- orthorhombic zirconium vanadium nitride (ZrVN2) (No. 59): PET-OMat-S (machine-learned potential) formation enthalpy -1.4 eV per atom
- cubic indium phosphide (No. 216), +1% biaxial strain parallel to (001): SCAN electron effective mass 0.05 mₑ; vs measured: unstrained InP (zincblende, F-43m): electron mass 0.077 m_e (300 K)
- Cu5NiSn2 (Pm), +0.8% uniaxial strain along [001]: DFT (PBEsol) atomic volume 14 Å³ per atom
- Ga3PSb2 (Imm2), -3.6% biaxial strain in the (010) plane, other dimensions held: MACE-MPA-0 (machine-learned potential) min. optical phonon freq. at Γ (imag. as negative) 56.14 1/cm